{"formula": "Co3Ni intermetallic", "sg": "#59", "xc": "DFT (r2SCAN)", "elastic stiffness constant C44 [GPa]": 96.4, "elastic stiffness constant C55 [GPa]": 96.7, "elastic stiffness constant C66 [GPa]": 103}
{"formula": "chromium nitride (Cr2N)", "sg": "#13", "xc": "DFT (r2SCAN)", "elastic stiffness constant C11 [GPa]": 311, "elastic stiffness constant C12 [GPa]": 89.1, "elastic stiffness constant C13 [GPa]": 65.7, "elastic stiffness constant C22 [GPa]": 276, "elastic stiffness constant C23 [GPa]": 59.9, "elastic stiffness constant C33 [GPa]": 350}
{"formula": "scandium selenide (Sc5Se6)", "sg": "#12", "xc": "DFT (r2SCAN)", "elastic stiffness constant C44 [GPa]": 59.1, "elastic stiffness constant C55 [GPa]": 59.5, "elastic stiffness constant C66 [GPa]": 48.5, "elastic stiffness constant C15 [GPa]": -17.5, "elastic stiffness constant C25 [GPa]": 16.7, "elastic stiffness constant C35 [GPa]": -0.4}
{"formula": "Y3HfAl8 intermetallic", "sg": "#160", "xc": "DFT (r2SCAN)", "elastic stiffness constant C11 [GPa]": 195, "elastic stiffness constant C12 [GPa]": 41.9, "elastic stiffness constant C13 [GPa]": 47.0, "elastic stiffness constant C33 [GPa]": 187, "elastic stiffness constant C44 [GPa]": 82.4, "elastic stiffness constant C14 [GPa]": 6.9}
{"formula": "TiV2W5 intermetallic", "sg": "#139", "xc": "DFT (r2SCAN)", "elastic stiffness constant C11 [GPa]": 377, "elastic stiffness constant C12 [GPa]": 203, "elastic stiffness constant C13 [GPa]": 195, "elastic stiffness constant C33 [GPa]": 381, "elastic stiffness constant C44 [GPa]": 57.2, "elastic stiffness constant C66 [GPa]": 55.6}
{"formula": "AlLi4SbO6", "sg": "#5", "xc": "DFT (r2SCAN)", "elastic stiffness constant C46 [GPa]": -27.4}
{"formula": "Ti4CoC2", "sg": "Cmcm", "xc": "DFT (r2SCAN)", "elastic stiffness constant C44 [GPa]": 107, "elastic stiffness constant C55 [GPa]": 116, "elastic stiffness constant C66 [GPa]": 146}
{"formula": "YSc4Al2 intermetallic", "sg": "#166", "xc": "DFT (r2SCAN)", "elastic stiffness constant C11 [GPa]": 131, "elastic stiffness constant C12 [GPa]": 41.8, "elastic stiffness constant C13 [GPa]": 26.1, "elastic stiffness constant C33 [GPa]": 140, "elastic stiffness constant C44 [GPa]": 41.3, "elastic stiffness constant C14 [GPa]": 22.4}
{"formula": "CaH2P4O12", "sg": "#14", "xc": "DFT (r2SCAN)", "elastic stiffness constant C46 [GPa]": -1.3}
{"formula": "Mn5Cr3O16", "sg": "Cm", "xc": "r²SCAN+U", "elastic stiffness constant C46 [GPa]": -0.1}
{"formula": "calcium scandium fluoride (CaScF5)", "sg": "#15", "xc": "DFT (r2SCAN)", "elastic stiffness constant C11 [GPa]": 180, "elastic stiffness constant C12 [GPa]": 15.6, "elastic stiffness constant C13 [GPa]": 56.6, "elastic stiffness constant C22 [GPa]": 139, "elastic stiffness constant C23 [GPa]": 46.0, "elastic stiffness constant C33 [GPa]": 116}
{"formula": "NiCu2GeS4", "sg": "#5", "xc": "DFT (r2SCAN)", "elastic stiffness constant C46 [GPa]": -4.7}
{"formula": "ruthenium platinum phosphide (RuPtP)", "sg": "#216", "xc": "DFT (r2SCAN)", "elastic stiffness constant C11 [GPa]": 528, "elastic stiffness constant C12 [GPa]": 119, "elastic stiffness constant C44 [GPa]": 56.2}
{"formula": "cesium indium bromide (Cs4InBr5)", "sg": "#79", "xc": "r²SCAN+rVV10", "elastic stiffness constant C16 [GPa]": -6.4}
{"formula": "calcium lanthanum manganese oxide (Ca3LaMn4O12)", "sg": "#6", "xc": "r²SCAN+U", "elastic stiffness constant C11 [GPa]": 307, "elastic stiffness constant C12 [GPa]": 146, "elastic stiffness constant C13 [GPa]": 114, "elastic stiffness constant C22 [GPa]": 287, "elastic stiffness constant C23 [GPa]": 122, "elastic stiffness constant C33 [GPa]": 293}
{"formula": "yttrium zirconium phosphide (YZr5P6)", "sg": "#12", "xc": "DFT (r2SCAN)", "elastic stiffness constant C44 [GPa]": 112, "elastic stiffness constant C55 [GPa]": 111, "elastic stiffness constant C66 [GPa]": 80.9, "elastic stiffness constant C15 [GPa]": -41.4, "elastic stiffness constant C25 [GPa]": 41.4, "elastic stiffness constant C35 [GPa]": 0.5}
{"formula": "K2BiWO4(PO4)", "sg": "Ibca", "xc": "DFT (r2SCAN)", "elastic stiffness constant C11 [GPa]": 109, "elastic stiffness constant C12 [GPa]": 37.9, "elastic stiffness constant C13 [GPa]": 22.5, "elastic stiffness constant C22 [GPa]": 117, "elastic stiffness constant C23 [GPa]": 27.2, "elastic stiffness constant C33 [GPa]": 86.6}
{"formula": "Ba3Pd4Sn2 intermetallic", "sg": "#12", "xc": "DFT (r2SCAN)", "elastic stiffness constant C11 [GPa]": 71.3, "elastic stiffness constant C12 [GPa]": 34.1, "elastic stiffness constant C13 [GPa]": 37.0, "elastic stiffness constant C22 [GPa]": 98.4, "elastic stiffness constant C23 [GPa]": 48.8, "elastic stiffness constant C33 [GPa]": 86.4}
{"formula": "C8H8ClN3S", "sg": "#2", "xc": "r²SCAN+rVV10", "elastic stiffness constant C44 [GPa]": 5.6, "elastic stiffness constant C55 [GPa]": 20.1, "elastic stiffness constant C66 [GPa]": 8.9, "elastic stiffness constant C14 [GPa]": 3.9, "elastic stiffness constant C15 [GPa]": -14.6, "elastic stiffness constant C16 [GPa]": -7.7}
{"formula": "cobalt tin sulfide (CoSnS)", "sg": "#14", "xc": "DFT (r2SCAN)", "elastic stiffness constant C46 [GPa]": -20.7}
{"formula": "AlCuCOCl4", "sg": "#2", "xc": "r²SCAN+rVV10", "elastic stiffness constant C24 [GPa]": 0.4, "elastic stiffness constant C25 [GPa]": -0.4, "elastic stiffness constant C26 [GPa]": 2.2, "elastic stiffness constant C34 [GPa]": -0.3, "elastic stiffness constant C35 [GPa]": 0.5, "elastic stiffness constant C36 [GPa]": 0.8}
{"formula": "C8H9BrOS", "sg": "P-1", "xc": "r²SCAN+rVV10", "elastic stiffness constant C44 [GPa]": 9.7, "elastic stiffness constant C55 [GPa]": 8.0, "elastic stiffness constant C66 [GPa]": 5.0, "elastic stiffness constant C14 [GPa]": -0.9, "elastic stiffness constant C15 [GPa]": -0.2, "elastic stiffness constant C16 [GPa]": -0.4}
{"formula": "PtAu3Zn8 intermetallic", "sg": "#69", "xc": "DFT (r2SCAN)", "elastic stiffness constant C11 [GPa]": 59.4, "elastic stiffness constant C12 [GPa]": 72.5, "elastic stiffness constant C13 [GPa]": 85.1, "elastic stiffness constant C22 [GPa]": 168, "elastic stiffness constant C23 [GPa]": 116, "elastic stiffness constant C33 [GPa]": 153}
{"formula": "Ca2Pt4GaSi3", "sg": "P-4m2", "xc": "DFT (r2SCAN)", "elastic stiffness constant C11 [GPa]": 184, "elastic stiffness constant C12 [GPa]": 79.2, "elastic stiffness constant C13 [GPa]": 127, "elastic stiffness constant C33 [GPa]": 198, "elastic stiffness constant C44 [GPa]": 52.2, "elastic stiffness constant C66 [GPa]": 1.1}